Calculated properties

Within ωB97M-V//PBE0-D3(BJ), the gas-phase reaction Si(OH)(OtBu)3 → Si(OH)2(OtBu)2 + Me2C=CH2 (remark: not checked against measurements) is found to have a ΔH_rxn at 298 K of 66.9 kJ/mol, a ΔGr at 298 K and 1 bar of 10 kJ/mol, a ΔGr at 500 K and 1 bar of -30 kJ/mol and a ΔGr at 700 K and 1 bar of -71 kJ/mol.
Within r2SCAN meta-GGA, a Ga atom (neighbours O at 1.90, 1.91, 1.98, 2.00, 2.14 and 2.33 Å; nearest metal Ga at 2.99 Å) in a-InGaO (In:Ga = 1:2) (defect-free, melt-quenched sample 2) (remark: not checked against measurements; a learned potential made the glass) is found to have a Ga 1s XPS binding energy shift (initial-state approximation) referenced to the mean of all Ga sites in the defect-free film of -0.10 eV.
Within HSE06//r²SCAN+rVV10, the removal of one surface atom as AlCl3(g) on Cl-adsorbed AlN(10-10) (θ = 8.6 Cl/nm², initially adsorbate-free surface) (0.93 nm² surface cell) (remark: not checked against measurements; a rebuilt layer, which a real surface needn't reach; an upper bound) is found to have a ΔE_rem (minimum over sites found, any ligands supplied by the surface) of 0.27 eV.
Within r2SCAN meta-GGA, monoclinic (P21/c) HfO2 with Mg on 3.12% of the cation sites and compensating vacancies on 1.56% of the O sites (clamped to the polar phase's (111) plane at 0% biaxial strain, in its own lowest orientation, one quasi-random Hf31MgO63 cell) (remark: not checked against measurements) is found to have a mean static k value at fixed strain of 25.6, an out-of-plane static dielectric constant at constant strain, long axis about 55° and twofold axis about 55° off the film normal, the normal lying in its acute angle of 20.5, a mean electronic dielectric constant of 4.47, an ε_min^S (static, smallest principal value) of 15.4, an intermediate principal static dielectric constant at constant strain of 22.5 and a largest principal static relative permittivity ε^S of 39.0.
Within HSE06-D3(BJ)//r²SCAN+rVV10, the reaction AsH2* + H* → AsH* + H2(g) (elimination from an adsorbed fragment; the group's H leaves with the other site's H) at neighbouring atoms of two dimers in one row (Si-AsH2 and Si-H) on Si(001)-(2×1):H surface, apart from the reacting sites (2.36 nm² surface cell) (remark: not checked against measurements) is found to have a ΔEr at the best site identified, products at infinite separation of 1.29 eV.
Within scalar-relativistic MP2, a free pair of neutral niobium and lanthanum atoms (unrestricted formalism, lowest electronic state obtained) (remark: less sure, as one determinant describes the pair poorly; unlike r2SCAN's) is found to have a twice the total spin projection (2S_z) at 2.2 Å of 0.00.
Within harmonic transition-state theory on optB88-vdW//rev-vdW-DF2, the decomposition of chemisorbed or physisorbed CH3CHCH to surface-bound CH3CCH and H on Al/Co-terminated CoAl(110) (remark: the same calculation in rev-vdW-DF2 missed its lab check on barriers) is found to have a log10 of the forward rate constant in s⁻¹ at 200 °C of 8.0, a log10 of the forward rate constant in s⁻¹ at 300 °C of 8.9, a log10 of the forward rate constant in s⁻¹ at 400 °C of 9.5 and a lg(k_rev/s⁻¹) at 300 °C, site-normalised, unit coverages of 1.5.
gaseous GaMe2(AsH3) (name: (arsine)dimethylgallium) was studied in ωB97X-D3(BJ), where its Ga–C interatomic distance (central atom to ligand) equals 1.997 Å, its gallium–arsenic distance equals 2.637 Å, its As–Ga–C interatomic angle equals 101 deg and its C–Ga–C angle equals 120 deg.